Computed values

We ran r2SCAN meta-GGA on Cr5CsS8 [C2/m, No. 12] and found that its Cs RMS displacement per axis at 298 K is 0.129 Å, its Cr RMS displacement per axis at 298 K is 0.075 Å and its S RMS displacement per axis at 298 K is 0.079 Å. When AuSbTe [C2/c, No. 15] is calculated with r2SCAN+rVV10, the Au phonon band center is 85 cm^-1, the Sb phonon band center is 116 cm^-1 and the Te phonon band center is 109 cm^-1.